Crystal, Symmetry, System, Method, Remark, Result
GaZn₂CaSi, I4̄m2, -, mBEEF, doubtful: it includes the strain energy of another functional's geometry, heat of formation -0.2 eV/atom
Pt₆CaB₂, P6/mmm, "(101̄1) facet, 14.4 Å thick", DFT-PBEsol, -, average DOS within approximately ±0.2 eV of the Fermi level 0.386 states/eV per atom
Ge₃Bi₂Te₆, Cm, "Se replacing Te (Se_{Te}) (site 4 of 6), 1 out of 18", DFT (LDA), -, average DOS within approximately ±0.4 eV of the Fermi level 0.220 states/eV per atom
GaPtRh₂Sc₄, R3̄m, "neutral Ga vacancy (V_{Ga}), 32-atom host supercell", DFT-PBEsol, -, average DOS within approximately ±0.4 eV of the Fermi level 0.569 states/eV per atom
GaAuTe₂, Ibam, -, HSE06+D3(BJ), -, theoretical minimum vertical band gap 0.425 eV; hole eff. mass (directional harmonic avg.) 0.277 mₑ
Zn₈Cu, I4/mmm, "(100) facet, 8.0 Å thick", rMS-RPBEl, doubtful, average DOS within approximately ±0.2 eV of the Fermi level 0.387 states/eV per atom
AuNi₄Sc, F4̄3m, "neutral Ni vacancy (V_{Ni}), 24-atom host supercell", BEEF-vdW, -, average DOS within approximately ±0.4 eV of the Fermi level 1.069 states/eV per atom; spin polarisation of the electronic states near the Fermi level -21.22 %; net spin magnetic moment per cell 3.141 μ_B; largest local magnetic moment (spin contribution) 0.307 μ_B
VTiZrN₄, Cmc2₁, -, DFT-HSE06, -, theoretical energy band gap 0.0 eV
dimagnesium silicate (Mg₂SiO₄), P3̄m1, "C replacing O (C_{O}) (site 1 of 2), 1 out of 24", DFT-r2SCAN, -, energy of substitution 9.1 eV
CrV₄, R3̄m, "(101̄1) facet, 3.4 Å thick", DFT-HSE06, doubtful: it includes the strain energy of another functional's geometry, γ_surf 2.8 J m⁻²
Ag₂Pd₅Zr, I4/mmm, "(100) facet, 8.1 Å thick", EV93, -, workfunction 3.9 eV
Al₄Pt₄Ba, I4/m, "(101) facet, 8.2 Å thick", DFT-PBEsol, -, γ_surf 1.5 J m⁻²
NbSiSe, P4/nmm, "Ga substituting for Si, 1 in 8", rVV10, -, energy of substitution 0.4 eV
Au₂ScY₂, P4/mbm, -, r2SCAN+SOC, -, theoretical energy band gap 0.0 eV
Sn₂Ti₆O, Fm3̄m, -, DFT-PBEsol, without LO-TO splitting, maximum zone-center phonon frequency (no LO-TO splitting) 458 cm-1
rubidium metavanadate (RbVO₃), Pbcm, "(010) facet, 11.3 Å thick", DFT-PBEsol, -, γ_surf 0.2 J m⁻²